## oxygen vacancy with incorporated fluorine near the interface between amorphous SiO2 and the amorphous InGaZnO4 beneath it, 1.6 Å into the amorphous SiO2 from interface 1
r2SCAN meta-GGA results
remark: one site in one model; includes a wider rearrangement of the stack; not checked against measurements
binding energy versus interstitial F 3.8 Å into amorphous SiO2, positive if bound, p-type limit with E_F at the a-InGaZnO4 VBM: 2.55 eV
binding energy relative to interstitial F 3.8 Å into amorphous SiO2, bound positive, midgap Fermi level of amorphous InGaZnO4: 2.55 eV
binding energy relative to interstitial F 3.8 Å into amorphous SiO2, bound positive, Fermi level at the amorphous InGaZnO4 conduction band edge: 2.55 eV